Relaxed structures from a DFT study of these cases:
- a 2-atom Ir cluster on bare monoclinic WO3(001)
- a single Ir adatom on bare monoclinic WO3(001)
- a 3-atom Ir cluster on bare monoclinic WO3(001)
- a 4-atom Ir cluster on bare monoclinic WO3(001)
- a 5-atom Ir cluster on bare monoclinic WO3(001)
- a 6-atom Ir cluster on bare monoclinic WO3(001)

They can include metastable forms and reference structures, such as a clean host or a free molecule. Learned potentials proposed many of the starting structures, and made any amorphous part.

A slab (Ir4O96W32, net moment 1 μB), relaxed in r2SCAN+rVV10 with the first 64 atoms held:
132
Lattice="10.4162 0 0 -0.0416 10.4161 0 0 0 34.3" pbc="T T F"
O 4.424 1.112 2
O 9.318 1.441 2.007
O 9.612 6.32 2
O 4.089 6.649 2.007
W 4.149 1.048 3.661
W 9.276 1.123 3.662
O 8.126 4.812 3.746
O 2.88 4.854 3.699
W 4.048 6.331 3.662
W 9.336 6.256 3.661
O 2.897 10.02 3.746
O 8.067 10.062 3.699
O 2.665 2.281 3.782
O 5.56 5.126 3.781
O 7.852 7.489 3.782
O 0.332 10.335 3.781
O 7.857 2.3 4.171
O 0.109 2.528 4.24
O 5.28 2.56 4.194
O 0.368 5.108 4.168
O 2.628 7.508 4.171
O 5.297 7.736 4.24
O 0.051 7.768 4.194
O 5.555 10.316 4.168
W 1.564 3.659 4.407
W 6.673 3.763 4.408
W 6.751 8.867 4.407
W 1.444 8.971 4.408
O 9.296 0.739 5.964
O 3.805 1.02 5.976
O 4.067 5.947 5.964
O 8.992 6.228 5.976
O 1.916 3.687 6.095
O 6.723 4.072 6.104
O 7.103 8.895 6.095
O 1.494 9.28 6.104
W 4.214 0.994 7.665
W 9.344 1.102 7.664
O 0.459 2.131 7.727
O 5.624 2.179 7.666
O 8.207 2.538 7.728
O 0.05 4.708 7.725
W 9.402 6.202 7.665
W 4.115 6.31 7.664
O 5.646 7.339 7.727
O 0.395 7.387 7.666
O 2.978 7.746 7.728
O 5.237 9.916 7.725
O 3.039 2.491 8.233
O 5.211 4.751 8.222
O 2.626 5.152 8.223
O 8.226 7.699 8.233
O -0.018 9.959 8.222
O 7.813 10.36 8.223
W 1.601 3.622 8.293
W 6.707 3.694 8.293
O 7.883 5.107 8.284
W 6.788 8.83 8.293
W 1.478 8.902 8.293
O 2.654 10.315 8.284
O 4.554 1.029 9.857
O 9.432 1.367 9.868
O 9.741 6.237 9.857
O 4.203 6.575 9.868
O 6.749 3.284 9.991
O 1.242 3.596 9.999
O 1.519 8.461 9.977
O 6.416 8.81 9.998
W 4.201 1.011 11.556
W 9.488 0.965 11.572
O 3.072 4.716 11.612
W 4.232 6.184 11.554
W 9.388 6.234 11.555
O 7.906 7.34 11.638
O 3.105 9.894 11.645
O 0.513 10.283 11.586
O 2.736 2.127 11.691
O 8.311 4.701 11.679
O 5.718 5.086 11.668
O 8.249 9.937 11.651
O 7.968 2.113 12.118
O 0.158 2.466 12.139
O 5.318 2.493 12.095
O 0.485 5.121 12.105
O 2.711 7.289 12.076
O 0.068 7.711 12.11
O 5.3 7.672 12.115
O 5.671 10.323 12.127
W 1.588 3.644 12.2
W 6.842 3.56 12.176
W 1.617 8.771 12.158
W 6.761 8.83 12.175
O 9.586 0.637 13.678
O 4.184 5.892 13.746
O 3.925 0.951 13.8
O 9.08 6.147 13.75
O 1.919 3.66 13.935
O 6.815 3.865 13.927
O 7.015 8.69 13.914
O 1.69 9.098 13.87
O 8.34 2.415 15.342
W 9.467 0.93 15.419
W 4.226 6.096 15.45
W 9.42 6.201 15.43
W 4.194 0.967 15.492
O 0.488 7.283 15.576
O 0.59 2.102 15.712
O 3.152 7.64 15.696
O 7.885 10.227 15.749
O 5.731 2.04 15.775
O 0.167 4.738 15.789
O 5.286 9.878 15.775
O 5.324 4.689 15.894
O 5.676 7.223 15.924
O 0.148 9.874 15.91
O 3.187 2.467 16.047
W 6.905 3.532 16.028
O 8.039 5.009 16.062
O 8.334 7.585 16.053
W 6.753 8.719 16.122
W 1.646 8.754 16.138
W 1.667 3.631 16.168
O 2.782 5.133 16.172
O 2.783 10.306 16.178
Ir 8.434 0.281 17.745
Ir 10.25 1.97 17.736
O 1.558 8.465 17.807
O 1.42 3.468 17.909
O 6.517 3.707 17.87
O 6.856 8.951 17.852
Ir 7.895 2.582 18.428
Ir 9.264 1.283 19.881

A slab (Ir4O96W32, net moment 0.5 μB), relaxed in PBEsol with the first 64 atoms held:
132
Lattice="10.4162 0 0 -0.0416 10.4161 0 0 0 34.3" pbc="T T F"
O 4.424 1.112 2
O 9.318 1.441 2.007
O 9.612 6.32 2
O 4.089 6.649 2.007
W 4.149 1.048 3.661
W 9.276 1.123 3.662
O 8.126 4.812 3.746
O 2.88 4.854 3.699
W 4.048 6.331 3.662
W 9.336 6.256 3.661
O 2.897 10.02 3.746
O 8.067 10.062 3.699
O 2.665 2.281 3.782
O 5.56 5.126 3.781
O 7.852 7.489 3.782
O 0.332 10.335 3.781
O 7.857 2.3 4.171
O 0.109 2.528 4.24
O 5.28 2.56 4.194
O 0.368 5.108 4.168
O 2.628 7.508 4.171
O 5.297 7.736 4.24
O 0.051 7.768 4.194
O 5.555 10.316 4.168
W 1.564 3.659 4.407
W 6.673 3.763 4.408
W 6.751 8.867 4.407
W 1.444 8.971 4.408
O 9.296 0.739 5.964
O 3.805 1.02 5.976
O 4.067 5.947 5.964
O 8.992 6.228 5.976
O 1.916 3.687 6.095
O 6.723 4.072 6.104
O 7.103 8.895 6.095
O 1.494 9.28 6.104
W 4.214 0.994 7.665
W 9.344 1.102 7.664
O 0.459 2.131 7.727
O 5.624 2.179 7.666
O 8.207 2.538 7.728
O 0.05 4.708 7.725
W 9.402 6.202 7.665
W 4.115 6.31 7.664
O 5.646 7.339 7.727
O 0.395 7.387 7.666
O 2.978 7.746 7.728
O 5.237 9.916 7.725
O 3.039 2.491 8.233
O 5.211 4.751 8.222
O 2.626 5.152 8.223
O 8.226 7.699 8.233
O -0.018 9.959 8.222
O 7.813 10.36 8.223
W 1.601 3.622 8.293
W 6.707 3.694 8.293
O 7.883 5.107 8.284
W 6.788 8.83 8.293
W 1.478 8.902 8.293
O 2.654 10.315 8.284
O 4.554 1.029 9.857
O 9.432 1.367 9.868
O 9.741 6.237 9.857
O 4.203 6.575 9.868
O 6.733 3.318 10.016
O 1.253 3.583 10.023
O 1.497 8.535 10.02
O 6.451 8.796 10.028
W 4.24 1.003 11.564
W 9.419 1.029 11.572
O 3.05 4.732 11.614
W 4.189 6.221 11.577
W 9.429 6.202 11.564
O 8.263 9.943 11.644
O 2.736 2.132 11.706
O 8.306 4.7 11.683
O 5.702 5.091 11.739
O 7.929 7.336 11.702
O 3.067 9.925 11.688
O 0.462 10.314 11.742
O 7.933 2.103 12.051
O 0.119 2.469 12.141
O 5.309 2.493 12.107
O 0.486 5.106 12.086
O 2.713 7.345 12.056
O 0.081 7.7 12.108
W 6.799 8.812 12.136
O 5.671 10.309 12.079
W 1.603 3.6 12.158
W 6.814 3.607 12.163
O 5.332 7.667 12.16
W 1.574 8.825 12.15
O 4.098 5.873 13.675
O 3.934 0.925 13.756
O 9.112 6.109 13.756
O 9.38 0.751 13.852
O 1.831 3.578 13.936
O 6.929 3.767 13.944
O 7.116 8.865 13.914
O 1.611 9.076 13.937
W 4.22 0.959 15.449
W 4.232 6.169 15.377
W 9.409 6.165 15.447
O 5.744 7.274 15.377
W 9.438 0.921 15.568
O 0.465 7.301 15.616
O 3.141 7.685 15.563
O 5.698 2.065 15.715
O 5.343 9.917 15.723
O 0.135 4.718 15.818
O 5.347 4.714 15.786
O 0.476 2.078 15.884
O 2.767 5.098 15.917
W 6.822 8.738 15.947
O 3.143 2.409 15.99
O 8.318 2.383 15.977
O 8.354 7.605 16.029
W 1.64 8.782 15.99
W 1.653 3.581 16.055
W 6.831 3.584 16.061
O 8.013 5.05 16.104
O 0.127 9.929 16.11
O 2.801 10.272 16.138
O 7.972 10.24 16.168
O 1.786 8.289 17.737
O 6.343 8.332 17.659
O 6.466 3.62 17.838
O 1.707 3.7 17.865
Ir 5.206 7.046 18.548
Ir 2.925 7.079 18.73
Ir 5.199 4.766 18.823
Ir 2.91 4.802 18.971

A slab (Ir4O96W32, net moment 0.5 μB), relaxed in rev-vdW-DF2 with the first 64 atoms held:
132
Lattice="10.4162 0 0 -0.0416 10.4161 0 0 0 34.3" pbc="T T F"
O 4.424 1.112 2
O 9.318 1.441 2.007
O 9.612 6.32 2
O 4.089 6.649 2.007
W 4.149 1.048 3.661
W 9.276 1.123 3.662
O 8.126 4.812 3.746
O 2.88 4.854 3.699
W 4.048 6.331 3.662
W 9.336 6.256 3.661
O 2.897 10.02 3.746
O 8.067 10.062 3.699
O 2.665 2.281 3.782
O 5.56 5.126 3.781
O 7.852 7.489 3.782
O 0.332 10.335 3.781
O 7.857 2.3 4.171
O 0.109 2.528 4.24
O 5.28 2.56 4.194
O 0.368 5.108 4.168
O 2.628 7.508 4.171
O 5.297 7.736 4.24
O 0.051 7.768 4.194
O 5.555 10.316 4.168
W 1.564 3.659 4.407
W 6.673 3.763 4.408
W 6.751 8.867 4.407
W 1.444 8.971 4.408
O 9.296 0.739 5.964
O 3.805 1.02 5.976
O 4.067 5.947 5.964
O 8.992 6.228 5.976
O 1.916 3.687 6.095
O 6.723 4.072 6.104
O 7.103 8.895 6.095
O 1.494 9.28 6.104
W 4.214 0.994 7.665
W 9.344 1.102 7.664
O 0.459 2.131 7.727
O 5.624 2.179 7.666
O 8.207 2.538 7.728
O 0.05 4.708 7.725
W 9.402 6.202 7.665
W 4.115 6.31 7.664
O 5.646 7.339 7.727
O 0.395 7.387 7.666
O 2.978 7.746 7.728
O 5.237 9.916 7.725
O 3.039 2.491 8.233
O 5.211 4.751 8.222
O 2.626 5.152 8.223
O 8.226 7.699 8.233
O -0.018 9.959 8.222
O 7.813 10.36 8.223
W 1.601 3.622 8.293
W 6.707 3.694 8.293
O 7.883 5.107 8.284
W 6.788 8.83 8.293
W 1.478 8.902 8.293
O 2.654 10.315 8.284
O 4.554 1.029 9.857
O 9.432 1.367 9.868
O 9.741 6.237 9.857
O 4.203 6.575 9.868
O 6.729 3.289 10.016
O 1.222 3.583 10.022
O 1.496 8.505 10.02
O 6.419 8.792 10.03
W 4.217 1 11.568
W 9.43 0.999 11.572
O 3.079 4.681 11.589
W 4.201 6.189 11.577
W 9.408 6.195 11.568
O 8.292 9.89 11.618
O 2.693 2.088 11.676
O 8.341 4.645 11.672
O 5.738 5.102 11.731
O 7.884 7.286 11.68
O 3.108 9.867 11.688
O 0.503 10.329 11.731
O 7.899 2.041 12.076
O 5.268 2.516 12.133
O 0.513 5.132 12.122
O 2.683 7.288 12.085
O 0.04 7.722 12.132
W 6.783 8.81 12.147
O 5.695 10.331 12.118
O 0.082 2.484 12.178
W 1.589 3.599 12.176
W 6.824 3.574 12.182
O 5.296 7.68 12.196
W 1.582 8.794 12.169
O 4.09 5.803 13.696
O 3.878 0.916 13.773
O 9.061 6.081 13.773
O 9.381 0.679 13.86
O 1.883 3.556 13.944
O 7.161 8.84 13.921
O 6.948 3.776 13.96
O 1.626 9.08 13.955
W 4.25 6.134 15.396
O 5.795 7.198 15.359
W 4.226 0.927 15.463
W 9.416 6.129 15.461
W 9.451 0.883 15.579
O 0.503 7.233 15.592
O 3.184 7.678 15.585
O 5.746 1.999 15.697
O 5.321 9.848 15.686
O 0.112 4.644 15.806
O 5.325 4.642 15.831
O 0.528 2.004 15.864
O 8.369 2.382 15.981
O 2.748 5.094 15.979
W 1.65 8.746 16.023
W 6.836 8.703 15.959
O 3.194 2.409 16.051
W 1.667 3.55 16.101
W 6.841 3.547 16.104
O 8.396 7.603 16.068
O 0.105 9.858 16.144
O 7.992 5.048 16.166
O 7.947 10.241 16.202
O 2.792 10.261 16.19
O 6.312 8.287 17.659
O 1.755 8.24 17.772
O 6.481 3.527 17.882
O 1.647 3.63 17.912
Ir 5.164 6.973 18.546
Ir 2.872 6.995 18.792
Ir 5.184 4.685 18.882
Ir 2.88 4.707 19.077

A slab (Ir4O96W32, net moment 1.3 μB), relaxed in PBEsol with the first 64 atoms held:
132
Lattice="10.4162 0 0 -0.0416 10.4161 0 0 0 34.3" pbc="T T F"
O 4.424 1.112 2
O 9.318 1.441 2.007
O 9.612 6.32 2
O 4.089 6.649 2.007
W 4.149 1.048 3.661
W 9.276 1.123 3.662
O 8.126 4.812 3.746
O 2.88 4.854 3.699
W 4.048 6.331 3.662
W 9.336 6.256 3.661
O 2.897 10.02 3.746
O 8.067 10.062 3.699
O 2.665 2.281 3.782
O 5.56 5.126 3.781
O 7.852 7.489 3.782
O 0.332 10.335 3.781
O 7.857 2.3 4.171
O 0.109 2.528 4.24
O 5.28 2.56 4.194
O 0.368 5.108 4.168
O 2.628 7.508 4.171
O 5.297 7.736 4.24
O 0.051 7.768 4.194
O 5.555 10.316 4.168
W 1.564 3.659 4.407
W 6.673 3.763 4.408
W 6.751 8.867 4.407
W 1.444 8.971 4.408
O 9.296 0.739 5.964
O 3.805 1.02 5.976
O 4.067 5.947 5.964
O 8.992 6.228 5.976
O 1.916 3.687 6.095
O 6.723 4.072 6.104
O 7.103 8.895 6.095
O 1.494 9.28 6.104
W 4.214 0.994 7.665
W 9.344 1.102 7.664
O 0.459 2.131 7.727
O 5.624 2.179 7.666
O 8.207 2.538 7.728
O 0.05 4.708 7.725
W 9.402 6.202 7.665
W 4.115 6.31 7.664
O 5.646 7.339 7.727
O 0.395 7.387 7.666
O 2.978 7.746 7.728
O 5.237 9.916 7.725
O 3.039 2.491 8.233
O 5.211 4.751 8.222
O 2.626 5.152 8.223
O 8.226 7.699 8.233
O -0.018 9.959 8.222
O 7.813 10.36 8.223
W 1.601 3.622 8.293
W 6.707 3.694 8.293
O 7.883 5.107 8.284
W 6.788 8.83 8.293
W 1.478 8.902 8.293
O 2.654 10.315 8.284
O 4.554 1.029 9.857
O 9.432 1.367 9.868
O 9.741 6.237 9.857
O 4.203 6.575 9.868
O 6.748 3.301 10.005
O 1.232 3.585 10.005
O 1.519 8.52 10.015
O 6.451 8.804 10.018
W 4.237 1.018 11.567
W 9.439 1.027 11.572
O 3.038 4.755 11.579
W 4.211 6.21 11.582
W 9.419 6.214 11.566
O 2.748 2.145 11.68
O 8.302 4.709 11.689
O 5.716 5.08 11.686
O 7.935 7.358 11.693
O 3.073 9.931 11.702
O 8.261 9.958 11.681
O 0.475 10.309 11.679
O 7.951 2.116 12.076
O 0.134 2.464 12.136
O 5.32 2.497 12.096
O 0.471 5.113 12.096
O 2.733 7.359 12.114
O 0.094 7.706 12.094
W 1.584 8.824 12.136
O 5.665 10.309 12.095
W 1.607 3.619 12.169
W 6.824 3.604 12.174
O 5.343 7.656 12.165
W 6.796 8.824 12.193
O 4.19 5.748 13.671
O 9.086 6.178 13.744
O 9.491 0.746 13.835
O 3.952 0.984 13.781
O 1.887 3.595 13.899
O 7.084 8.841 13.95
O 1.541 9.16 13.925
O 6.9 3.78 13.953
O 3.085 7.72 15.249
W 4.163 6.236 15.355
W 9.391 6.195 15.436
O 5.686 7.304 15.406
W 4.208 1.014 15.481
W 9.483 0.908 15.55
O 0.407 7.377 15.602
O 0.487 2.121 15.843
O 5.729 2.062 15.75
O 0.131 4.779 15.769
O 5.334 9.928 15.785
O 5.308 4.684 15.854
W 1.643 8.805 15.911
O 8.341 2.384 16.013
O 8.017 5.045 16.045
O 2.723 5.154 15.955
O 8.015 10.238 15.989
O 3.163 2.453 16.066
W 6.887 3.557 16.084
O 8.277 7.587 16.103
W 6.768 8.741 16.084
O 2.806 10.293 16.106
W 1.628 3.622 16.195
O 0.175 9.969 16.22
O 2.122 8.124 17.537
O 6.511 3.723 17.839
Ir 5.213 5.352 17.78
O 1.499 3.671 17.892
O 6.801 9.133 17.938
Ir 3.391 7.005 18.475
Ir 5.784 7.693 18.471
Ir 4.867 6.131 20.09

A slab (Ir4O96W32, net moment 1.3 μB), relaxed in rev-vdW-DF2 with the first 64 atoms held:
132
Lattice="10.4162 0 0 -0.0416 10.4161 0 0 0 34.3" pbc="T T F"
O 4.424 1.112 2
O 9.318 1.441 2.007
O 9.612 6.32 2
O 4.089 6.649 2.007
W 4.149 1.048 3.661
W 9.276 1.123 3.662
O 8.126 4.812 3.746
O 2.88 4.854 3.699
W 4.048 6.331 3.662
W 9.336 6.256 3.661
O 2.897 10.02 3.746
O 8.067 10.062 3.699
O 2.665 2.281 3.782
O 5.56 5.126 3.781
O 7.852 7.489 3.782
O 0.332 10.335 3.781
O 7.857 2.3 4.171
O 0.109 2.528 4.24
O 5.28 2.56 4.194
O 0.368 5.108 4.168
O 2.628 7.508 4.171
O 5.297 7.736 4.24
O 0.051 7.768 4.194
O 5.555 10.316 4.168
W 1.564 3.659 4.407
W 6.673 3.763 4.408
W 6.751 8.867 4.407
W 1.444 8.971 4.408
O 9.296 0.739 5.964
O 3.805 1.02 5.976
O 4.067 5.947 5.964
O 8.992 6.228 5.976
O 1.916 3.687 6.095
O 6.723 4.072 6.104
O 7.103 8.895 6.095
O 1.494 9.28 6.104
W 4.214 0.994 7.665
W 9.344 1.102 7.664
O 0.459 2.131 7.727
O 5.624 2.179 7.666
O 8.207 2.538 7.728
O 0.05 4.708 7.725
W 9.402 6.202 7.665
W 4.115 6.31 7.664
O 5.646 7.339 7.727
O 0.395 7.387 7.666
O 2.978 7.746 7.728
O 5.237 9.916 7.725
O 3.039 2.491 8.233
O 5.211 4.751 8.222
O 2.626 5.152 8.223
O 8.226 7.699 8.233
O -0.018 9.959 8.222
O 7.813 10.36 8.223
W 1.601 3.622 8.293
W 6.707 3.694 8.293
O 7.883 5.107 8.284
W 6.788 8.83 8.293
W 1.478 8.902 8.293
O 2.654 10.315 8.284
O 4.554 1.029 9.857
O 9.432 1.367 9.868
O 9.741 6.237 9.857
O 4.203 6.575 9.868
O 6.746 3.269 10.005
O 1.204 3.585 10.007
O 1.519 8.489 10.015
O 6.422 8.804 10.019
W 4.22 1.012 11.57
W 9.454 0.997 11.571
O 3.067 4.706 11.56
W 4.228 6.178 11.579
W 9.402 6.208 11.57
O 2.703 2.094 11.662
O 8.34 4.654 11.682
O 5.756 5.093 11.665
O 7.891 7.311 11.673
O 3.113 9.875 11.7
O 8.29 9.908 11.662
O 0.515 10.321 11.668
O 7.92 2.055 12.109
O 5.28 2.519 12.124
O 0.496 5.137 12.138
O 2.702 7.297 12.148
O 0.055 7.727 12.122
O 5.692 10.334 12.133
O 0.096 2.477 12.173
W 1.595 3.615 12.184
W 6.836 3.571 12.194
O 5.307 7.668 12.203
W 1.597 8.791 12.162
W 6.785 8.82 12.212
O 4.208 5.678 13.686
O 3.902 0.962 13.808
O 9.022 6.156 13.763
O 9.502 0.671 13.855
O 1.927 3.564 13.909
O 1.564 9.159 13.943
O 6.911 3.794 13.967
O 7.12 8.815 13.963
O 3.144 7.71 15.288
W 4.187 6.184 15.366
W 9.394 6.166 15.45
O 5.742 7.223 15.435
W 4.214 0.983 15.506
W 9.495 0.863 15.572
O 0.449 7.311 15.563
O 5.77 2.003 15.73
O 0.105 4.708 15.751
O 5.31 9.86 15.785
O 0.537 2.053 15.854
O 5.28 4.614 15.918
O 8.387 2.384 16.018
O 2.703 5.152 15.978
W 1.663 8.763 15.956
O 7.987 10.241 16.035
O 3.204 2.449 16.127
W 6.902 3.524 16.134
O 7.993 5.047 16.111
W 6.777 8.706 16.126
W 1.634 3.591 16.225
O 8.325 7.588 16.158
O 2.795 10.277 16.171
O 0.155 9.894 16.256
O 2.09 8.064 17.584
O 6.527 3.624 17.892
O 1.472 3.659 17.925
Ir 5.18 5.278 17.871
O 6.769 9.099 17.978
Ir 5.759 7.64 18.541
Ir 3.355 6.944 18.587
Ir 4.858 6.065 20.196

A slab (Ir5O96W32, net moment 2.9 μB), relaxed in r2SCAN+rVV10 with the first 64 atoms held:
133
Lattice="10.4162 0 0 -0.0416 10.4161 0 0 0 34.3" pbc="T T F"
O 4.424 1.112 2
O 9.318 1.441 2.007
O 9.612 6.32 2
O 4.089 6.649 2.007
W 4.149 1.048 3.661
W 9.276 1.123 3.662
O 8.126 4.812 3.746
O 2.88 4.854 3.699
W 4.048 6.331 3.662
W 9.336 6.256 3.661
O 2.897 10.02 3.746
O 8.067 10.062 3.699
O 2.665 2.281 3.782
O 5.56 5.126 3.781
O 7.852 7.489 3.782
O 0.332 10.335 3.781
O 7.857 2.3 4.171
O 0.109 2.528 4.24
O 5.28 2.56 4.194
O 0.368 5.108 4.168
O 2.628 7.508 4.171
O 5.297 7.736 4.24
O 0.051 7.768 4.194
O 5.555 10.316 4.168
W 1.564 3.659 4.407
W 6.673 3.763 4.408
W 6.751 8.867 4.407
W 1.444 8.971 4.408
O 9.296 0.739 5.964
O 3.805 1.02 5.976
O 4.067 5.947 5.964
O 8.992 6.228 5.976
O 1.916 3.687 6.095
O 6.723 4.072 6.104
O 7.103 8.895 6.095
O 1.494 9.28 6.104
W 4.214 0.994 7.665
W 9.344 1.102 7.664
O 0.459 2.131 7.727
O 5.624 2.179 7.666
O 8.207 2.538 7.728
O 0.05 4.708 7.725
W 9.402 6.202 7.665
W 4.115 6.31 7.664
O 5.646 7.339 7.727
O 0.395 7.387 7.666
O 2.978 7.746 7.728
O 5.237 9.916 7.725
O 3.039 2.491 8.233
O 5.211 4.751 8.222
O 2.626 5.152 8.223
O 8.226 7.699 8.233
O -0.018 9.959 8.222
O 7.813 10.36 8.223
W 1.601 3.622 8.293
W 6.707 3.694 8.293
O 7.883 5.107 8.284
W 6.788 8.83 8.293
W 1.478 8.902 8.293
O 2.654 10.315 8.284
O 4.554 1.029 9.857
O 9.432 1.367 9.868
O 9.741 6.237 9.857
O 4.203 6.575 9.868
O 6.756 3.227 9.976
O 1.226 3.611 9.999
O 1.515 8.449 9.983
O 6.423 8.814 9.998
W 9.503 0.899 11.541
W 4.145 0.988 11.548
O 5.8 5.08 11.536
W 4.292 6.096 11.548
W 9.327 6.194 11.549
O 0.563 10.31 11.546
O 2.733 2.142 11.629
O 8.364 4.645 11.592
O 3.081 4.711 11.592
O 7.913 7.329 11.642
O 3.114 9.871 11.59
O 8.299 9.901 11.627
O 7.979 2.051 12.112
O 0.125 2.481 12.1
O 5.308 2.505 12.13
W 6.853 3.477 12.144
O 0.515 5.155 12.132
O 2.744 7.311 12.132
O 0.065 7.711 12.113
O 5.326 7.674 12.133
W 1.598 8.701 12.136
O 5.706 10.36 12.117
W 1.526 3.639 12.175
W 6.723 8.847 12.21
O 4.372 5.775 13.604
O 9.687 0.64 13.714
O 3.838 0.889 13.695
O 6.978 3.869 13.847
O 9.011 6.112 13.774
O 1.569 9.168 13.849
O 1.823 3.533 13.914
O 7.076 8.797 13.92
O 3.12 7.683 15.16
W 4.157 6.188 15.293
W 9.546 0.872 15.421
W 4.216 0.975 15.375
O 5.737 2.055 15.432
W 9.36 6.191 15.463
O 0.44 7.318 15.526
O 8.41 2.39 15.588
O 5.777 7.243 15.657
O 5.378 9.944 15.745
O 5.439 4.638 15.765
O 0.147 4.752 15.822
O 2.78 5.092 15.771
O 0.521 2.075 15.944
W 1.663 8.757 15.93
O 8.047 10.29 15.892
O 3.17 2.406 15.993
W 6.928 3.449 16.013
W 1.63 3.57 16.096
O 8.318 7.618 16.136
O 0.188 9.9 16.126
O 2.835 10.227 16.053
O 8.005 5.023 16.211
W 6.826 8.846 16.254
Ir 5.673 5.95 17.417
O 2.045 8.152 17.578
O 6.719 3.068 17.748
O 1.763 3.785 17.875
O 7.083 9.428 18.004
Ir 3.58 7.05 18.216
Ir 5.751 8.097 18.456
Ir 5.237 4.082 18.776
Ir 3.05 4.885 18.913

A slab (Ir5O96W32, net moment 3.1 μB), relaxed in r2SCAN+rVV10 with the first 64 atoms held:
133
Lattice="10.4162 0 0 -0.0416 10.4161 0 0 0 34.3" pbc="T T F"
O 4.424 1.112 2
O 9.318 1.441 2.007
O 9.612 6.32 2
O 4.089 6.649 2.007
W 4.149 1.048 3.661
W 9.276 1.123 3.662
O 8.126 4.812 3.746
O 2.88 4.854 3.699
W 4.048 6.331 3.662
W 9.336 6.256 3.661
O 2.897 10.02 3.746
O 8.067 10.062 3.699
O 2.665 2.281 3.782
O 5.56 5.126 3.781
O 7.852 7.489 3.782
O 0.332 10.335 3.781
O 7.857 2.3 4.171
O 0.109 2.528 4.24
O 5.28 2.56 4.194
O 0.368 5.108 4.168
O 2.628 7.508 4.171
O 5.297 7.736 4.24
O 0.051 7.768 4.194
O 5.555 10.316 4.168
W 1.564 3.659 4.407
W 6.673 3.763 4.408
W 6.751 8.867 4.407
W 1.444 8.971 4.408
O 9.296 0.739 5.964
O 3.805 1.02 5.976
O 4.067 5.947 5.964
O 8.992 6.228 5.976
O 1.916 3.687 6.095
O 6.723 4.072 6.104
O 7.103 8.895 6.095
O 1.494 9.28 6.104
W 4.214 0.994 7.665
W 9.344 1.102 7.664
O 0.459 2.131 7.727
O 5.624 2.179 7.666
O 8.207 2.538 7.728
O 0.05 4.708 7.725
W 9.402 6.202 7.665
W 4.115 6.31 7.664
O 5.646 7.339 7.727
O 0.395 7.387 7.666
O 2.978 7.746 7.728
O 5.237 9.916 7.725
O 3.039 2.491 8.233
O 5.211 4.751 8.222
O 2.626 5.152 8.223
O 8.226 7.699 8.233
O -0.018 9.959 8.222
O 7.813 10.36 8.223
W 1.601 3.622 8.293
W 6.707 3.694 8.293
O 7.883 5.107 8.284
W 6.788 8.83 8.293
W 1.478 8.902 8.293
O 2.654 10.315 8.284
O 4.554 1.029 9.857
O 9.432 1.367 9.868
O 9.741 6.237 9.857
O 4.203 6.575 9.868
O 6.754 3.238 9.977
O 1.228 3.609 9.999
O 1.519 8.462 9.984
O 6.431 8.819 10.002
W 4.173 1.011 11.553
W 9.492 0.958 11.552
O 2.723 2.14 11.622
O 3.067 4.728 11.63
O 8.333 4.666 11.618
O 5.76 5.062 11.556
W 4.28 6.152 11.557
W 9.359 6.213 11.554
O 3.089 9.887 11.623
O 8.269 9.922 11.65
O 0.511 10.285 11.591
O 7.912 7.337 11.652
O 7.962 2.071 12.107
O 0.131 2.461 12.118
O 5.307 2.496 12.122
O 0.483 5.119 12.133
O 2.743 7.313 12.141
O 0.079 7.697 12.107
O 5.338 7.672 12.117
O 5.673 10.329 12.128
W 6.85 3.529 12.157
W 1.569 3.64 12.173
W 1.609 8.743 12.156
W 6.762 8.854 12.195
O 4.421 5.798 13.634
O 9.588 0.634 13.747
O 3.805 0.919 13.709
O 9.01 6.123 13.755
O 1.863 3.532 13.916
O 6.937 3.872 13.886
O 7.072 8.789 13.94
O 1.561 9.152 13.888
W 4.144 6.185 15.313
O 3.09 7.674 15.273
W 9.535 0.894 15.445
W 4.195 0.983 15.383
O 5.685 2.114 15.441
W 9.363 6.172 15.439
O 0.428 7.323 15.551
O 8.36 2.352 15.715
O 0.155 4.74 15.746
O 5.37 9.986 15.703
O 2.768 5.094 15.796
O 5.693 7.321 15.8
O 0.516 2.074 15.863
O 5.432 4.741 15.869
O 3.146 2.402 16.04
W 6.893 3.488 16.025
W 1.631 8.763 15.976
O 8.039 10.273 16.021
W 1.625 3.57 16.066
O 8.309 7.593 16.093
W 6.852 8.852 16.101
O 2.819 10.225 16.082
O 8.047 4.995 16.181
O 0.162 9.92 16.15
Ir 5.43 6.049 17.561
O 1.913 8.176 17.66
O 6.558 3.199 17.76
O 1.64 3.764 17.855
O 6.655 8.966 17.891
Ir 3.32 7.035 18.473
Ir 5.036 4.092 18.808
Ir 2.83 4.823 19.01
Ir 5.417 7.992 19.008
